formula, symmetry, system, experimental value, theory, remark, result
SSc2, P4/nmm, -0.75% (100) biaxial strain, -, r²SCAN+D3(BJ), -, average volume per atom 19.9 Å^3/atom
CaGeC, P4/nmm, -, -, r2SCAN, -, ρλ figure of merit for c-axis transport 38.85 10⁻¹⁶ Ω m²
antifluorite GeMg2, Fm-3m, -, "smallest direct gap = 1.64 eV (antifluorite, E0 transition at k = 0, tentative assignment, electroreflectance)", AM05, -, calculated lowest direct bandgap 1.190 eV
Ga2Ir2MgY, P-3m1, +1% (0001) biaxial strain, -, r2SCAN, -, DOS near EF (about ±0.2 eV) 0.252 states/eV per atom; E(ε) − E(0) 3.310 meV/atom; average in-plane stress (tensile positive) 2.814 GPa
S5SeSn3, P31m, -1.5% (0001) biaxial strain, -, HSE06+D3(BJ), -, calculated lowest direct bandgap 2.408 eV; E(ε) − E(0) 5.354 meV/atom; average in-plane stress (tensile positive) -2.628 GPa
Cd2HgMgTe4, Cm, -, -, PBEsol, -, ΔHf -0.43 eV per atom
SSe3Zn4, Cm, -0.5% (001) biaxial strain, -, r2SCAN, -, E(ε) − E(0) 0.359 meV/atom; average in-plane stress (tensile positive) -0.528 GPa
Al3CuP2Se2, P-4m2, -, -, PBEsol, -, conduction-band effective mass 0.40 m0
Pt2SSe, P-4m2, -, -, TM, -, calculated band gap 0.35 eV
HfN2Zr, Pmma, -, -, PET-OMAD-S (machine-learned potential), without LO-TO splitting, highest-frequency Γ mode without LO–TO splitting 637 cm-1
Hf2PtS4Se2, P3m1, -, -, HSE06+D3(BJ), -, ΔHf -1.35 eV per atom
NbRuTa2, P4/mmm, -2.25% (100) biaxial strain, -, HSEsol+SOC, -, frequency of the lowest Γ-point optical mode (negative values denote imaginary frequencies) 130.9 cm-1
GeSi5, Imm2, 4 GPa, -, HSE12s, -, calculated lowest direct bandgap 1.550 eV
LaMgPd2, R-3m, -, -, PBEsol, doubtful, free-carrier plasma energy in the c direction 3.142 eV
AsB4Bi3, I-42m, -, -, HSE06, -, ΔHf 0.59 eV per atom
Cd3ZnS3Te, Pm, +1% biaxial strain in the (010) plane, -, MACE-MPA-0+D3(BJ) (machine-learned potential), -, average volume per atom 26.1 Å^3/atom